4H-SiC, Ni atom occupying a Si lattice site (Ni_Si), 4H polytype, charge 0, spin 1, on the hexagonal site of Si, about Cs symmetry, nucleus: Ni with 4 C at 1.95 to 1.97 Å, part of the defect and with the most spin
functional: r2SCAN on HSE06 geometries
remark: not checked against measurements
eQV_zz/h for ⁶¹Ni: 33.0 MHz

wurtzite GaN in P63mc, interstitial Ni, charge +1, spin 1/2, about Cs symmetry, nucleus: Ni with 3 N at 1.92 to 1.98 Å and 6 Ga at 2.31 to 2.46 Å, part of the defect and with the most spin
functional: DD-PBE0 on HSE06 geometries
remark: not checked against measurements
eQV_zz/h for ⁶¹Ni: -56.5 MHz

monoclinic HfO2 in P21/c, interstitial Ni, charge +1, spin 1/2, about Ci symmetry, nucleus: Ni with 4 O at 1.98 to 1.99 Å and 2 Hf at 2.47 to 2.48 Å, part of the defect and with the most spin
functional: PBEsol on HSE06 geometries
remark: not checked against measurements
eQV_zz/h for ⁶¹Ni: -18.1 MHz

monoclinic Ga2O3, Ni atom occupying a Ga lattice site (Ni_Ga), charge 0, spin 1/2, on the Ga site with 6 O at a mean 2.00 Å, about C1 symmetry, nucleus: Ni with 6 O at 1.89 to 2.12 Å, part of the defect and with the most spin
functional: PBEsol on HSE06 geometries
remark: not checked against measurements
eQV_zz/h for ⁶¹Ni: -43.8 MHz

diamond cubic Si in Fd-3m, substitutional Ni impurity (Ni_Si), charge -1, spin 1/2, about Cs symmetry, nucleus: Ni with 4 Si at 2.23 to 2.27 Å, part of the defect and with the most spin
functional: r2SCAN on HSE06 geometries
remark: not checked against measurements; not the lowest state that a search found; the ground state is unsure
eQV_zz/h for ⁶¹Ni: -36.8 MHz